Calculations on a surface Mo atom (bonded to 10 Mo, and to Cl of the adsorbate; level with the adsorbate-free surface's top heavy atom; one of 5 alike) beside reacted SiH2Cl2 (split into SiH2 (on Mo) and 2 × Cl (on Mo)) on adsorbate-free Mo (110) facet (adsorption density 0.89 nm⁻²) with r²SCAN ΔSCF on r²SCAN+rVV10 geometries (remark: its lab check passed, but had no case like this; other products may be lower) yield a binding energy of the Mo 3d5/2 photoemission line (zero at the Fermi level, calibrated using one measured line) of 227.76 eV, a ΔBE(Mo 3d5/2) vs. the substrate peak of -0.14 eV, an initial-state component of the Mo 3d5/2 binding energy shift with respect to the substrate line of 0.00 eV and a Mo 3d5/2 core-level shift from the substrate line (final-state part only) of -0.14 eV.